Calculated properties

Cu2HgSiSe2S2 (Fmm2)
functional: DFT-r2SCAN
m*_DOS (electrons): 0.16 m_0
effective density of states for electrons at room temperature: 1.6e+18 cm⁻³
energy difference between the first and second conduction bands: 1.59 eV
effective mass of a hole (m*h): 0.93 m_0
mdh*: 1.4 m_0
effective density of states for holes at room temperature: 4.1e+19 cm⁻³

Ni4MgNdH4 (Pmn21, orthorhombic)
functional: DFT-r2SCAN
orbital-resolved DOS at EF for Nd 5d (eV⁻¹ per Nd atom): 0.20
orbital-resolved DOS at EF for Ni 3d (eV⁻¹ per Ni atom): 0.32
orbital-resolved DOS at EF for H 1s (eV⁻¹ per H atom): 0.036

MgSO4·4H2O (P21/c, monoclinic)
functional: r2SCAN+rVV10
per-atom electron population of the occupied H(1s) states: 0.4
VBM-referenced center of mass of the occupied H 1s partial DOS: -6.60 eV
per-atom electron population of the occupied S(3p) states: 1.2
VBM-referenced center of mass of the occupied S 3p partial DOS: -5.75 eV
per-atom electron population of the occupied O(2p) states: 5.0
VBM-referenced center of mass of the occupied O 2p partial DOS: -2.98 eV

Rh3Pt7 (C2/m)
functional: DFT-r2SCAN
avg. Bader vol. (Rh): 13.4 Å^3
avg. Bader vol. (Pt): 15.6 Å^3

Ta2MoMn (Pmma)
functional: DFT-r2SCAN
EFG Vzz (Mo): 1.31 ×10²¹ V/m²
asymmetry parameter η of the Mo EFG tensor: 0.35
absolute value of the nuclear quadrupole coupling constant of molybdenum: 0.696 MHz
highest Mo NQR frequency: 0.204 MHz
EFG Vzz (Mn): 1.45 ×10²¹ V/m²
asymmetry parameter η of the Mn EFG tensor: 0.61

Tl2YNpO6 (Fm-3m)
functional: r2SCAN + SOC
valence-band spin-splitting energy: 0.00 meV
k-linear spin-splitting coefficient of the valence band: 0.00 eV Å
conduction-band spin splitting: 0.00 meV
linear spin-splitting coefficient of the conduction band: 0.00 eV Å

AlZr6Hf (P4/mmm, tetragonal)
functional: DFT-r2SCAN
minimum Zr–Al interatomic distance: 3.08 angstrom
distance between nearest zirconium atoms: 3.12 angstrom
minimum Hf–Zr interatomic distance: 3.16 angstrom

Zn3AuPtNiZr3 (P-6, hexagonal)
functional: DFT-r2SCAN
DOS(EF): 0.57 per eV per atom

GaTlOS (Pca21, orthorhombic)
functional: r2SCAN+rVV10
minimum Ga–O interatomic distance: 1.88 angstrom
minimum Ga–S interatomic distance: 2.18 angstrom
minimum Tl–S interatomic distance: 2.90 angstrom

ordered Ba0.5Ca0.5Zr4P6O24 (P-1, triclinic)
functional: r2SCAN shifted to the HSE06 gap
refractive index at 589 nm at 38° to the c axis: 1.68
n(589 nm) nearly ⊥ bc: 1.68
refractive index n at 32° from [010] (λ = 589 nm): 1.69

zinc hydrazinecarboxylate (ZnC2O4N4H6) (Pc, monoclinic)
functional: r2SCAN+rVV10
avg. Bader charge (Zn): 1.33 e
avg. Bader charge (C): 2.18 e
avg. Bader charge (O): -1.28 e
avg. Bader charge (N): -0.84 e
avg. Bader charge (H): 0.47 e

PtMg2SrGe (I4mm, tetragonal)
functional: DFT-r2SCAN
reflectance (λ = 450 nm): 55 %
reflectance (λ = 550 nm): 53 %
reflectance (λ = 633 nm): 53 %
reflectance (λ = 650 nm): 53 %

Mn2CuAl (P4mm)
functional: DFT-r2SCAN
resistivity × MFP, worst axis: 16.0 ×10⁻¹⁶ Ω m²
degree of spin polarization of the current: -23 %

C24H32N2NiO10 (P-1, triclinic)
functional: r2SCAN+rVV10
minimum H–O interatomic distance: 0.98 angstrom
minimum H–C interatomic distance: 1.08 angstrom
minimum C–O interatomic distance: 1.26 angstrom
minimum N–C interatomic distance: 1.33 angstrom
distance between nearest carbon atoms: 1.37 angstrom
minimum Ni–O interatomic distance: 2.01 angstrom

uranium(IV) phosphite (U(HPO3)2) (P-3m1, trigonal)
functional: r2SCAN+rVV10
maximum integrated spin magnetization within an atomic sphere: 1.68 μB

Al4YSr (F-43m, cubic)
functional: DFT-r2SCAN
DOS(EF): 0.46 per eV per atom

Al2Rh3Mn (P4/mmm, tetragonal)
functional: DFT-r2SCAN
avg. Bader vol. (Mn): 10.4 Å^3
avg. Bader vol. (Rh): 20.1 Å^3
avg. Bader vol. (Al): 5.1 Å^3

NbHg2Cl5 (I4mm, tetragonal)
functional: r2SCAN+rVV10
formation energy per atom: -1.12 eV atom⁻¹

AgMgSc2 (Fm-3m, cubic)
functional: DFT-r2SCAN
formation energy per atom: -0.11 eV atom⁻¹

MgAgAu2 (Fm-3m)
functional: DFT-r2SCAN
bare Drude plasma energy: 8.62 eV
LSPR quality factor −ε′/ε″ (λ = 633 nm): 2.1
solar absorptance αs (opaque): 15 %
T_vis of a 10 nm film: 32 %
⟨ε2^inter⟩ (800–2500 nm): 20

In3Ni2Y2 (C2/m, monoclinic)
functional: DFT-r2SCAN
orbital-resolved DOS at EF for Y 4d (eV⁻¹ per Y atom): 1.09
orbital-resolved DOS at EF for Ni 3d (eV⁻¹ per Ni atom): 0.67
orbital-resolved DOS at EF for In 5s (eV⁻¹ per In atom): 0.044
orbital-resolved DOS at EF for In 5p (eV⁻¹ per In atom): 0.50

TaTlO4 (P2/c, monoclinic)
functional: DFT-r2SCAN
energy above the convex hull: 0.0 meV per atom
E_coh: 5.72 eV atom⁻¹
calculated density: 9.69 g/cm^3
ΔEf with SOC: -2.135 eV atom⁻¹

CoMgY2O6 (P21/c, monoclinic)
functional: r2SCAN+U
per-atom electron population of the occupied Y(4d) states: 1.2
VBM-referenced center of mass of the occupied Y 4d partial DOS: -2.58 eV
per-atom electron population of the occupied Co(3d) states: 6.9
VBM-referenced center of mass of the occupied Co 3d partial DOS: -3.32 eV
per-atom electron population of the occupied O(2p) states: 5.0
VBM-referenced center of mass of the occupied O 2p partial DOS: -2.08 eV

NpNaO3 (Cc, monoclinic)
functional: r2SCAN+U
energy above the convex hull: 59 meV per atom
calculated density: 7.12 g/cm^3